Calculated properties

Q: What does r2SCAN+rVV10 give for polar orthorhombic (Pca21) Hf0.5Zr0.5O2 with Se on 3.12% of the anion sites (stress-free, Hf16Zr16O62Se2 SQS supercell, one configuration)?
A: The effective coordination number of Se is 3.9 and the mean bond length at Se sites is 2.608 Å.